Calculated properties

## ZnO(10-10) (wurtzite), hydroxylated, with 3.0 terminal OH/nm², 3.0 bridging OH/nm² and 3.0 H2O/nm², surface Zn atom (bonded to 4 O, and to O of the adsorbate; 1.4 Å below the adsorbate-free surface's top heavy atom) beside reacted acetic acid (split into C2H3O2 (on Zn) and H (on O)), at a coverage of 0.75/nm²
r2SCAN ΔSCF on r2SCAN+rVV10 geometries results
remark: its calibration, in a metal, may not carry over; other products may be lower
E_B(Zn 2p3/2) (adsorbate-free surface E_vac = 0, calibrated to one experimental line): 1026.12 eV